Simulation summary

crystal & space group & system & method & average volume per atom [Å³ per atom] \\
\hline
Rb2Na2ZrS3Se & P1 & - & DFT (LDA) & 32 \\
TaVB4 & P6/mmm & 1 + 1 superlattice & PET-OMat-S (machine-learned potential) & 9 \\